Simulation summary

When ZrPtS4 in P2/m is calculated with rVV10, the mean distance from the Pt site to its 6 nearest neighbours is 2.469 Å. When Pt4SSeTe6 in Pm is calculated with rev-vdW-DF2, the mean distance from the Pt site to its 6 nearest neighbours is 2.707 Å. We ran PBE+D3(BJ) on Pt5S3Se7 in Cm and found that its mean distance from the Pt site to its 6 nearest neighbours is 2.489 Å. We ran rev-vdW-DF2 on PtWSe4 in P2/m and found that its mean distance from the Pt site to its 6 nearest neighbours is 2.553 Å. When PdPtSi2 in P21/m is calculated with PBE, the mean distance from the Pt site to its 6 nearest neighbours is 2.525 Å. We ran PBE+D3(BJ) on Pt3SSe4Te in Cm and found that its mean distance from the Pt site to its 6 nearest neighbours is 2.560 Å. When RuPdPt2Ge4 in Pm is calculated with PBEsol, the mean distance from the Pt site to its 6 nearest neighbours is 2.554 Å.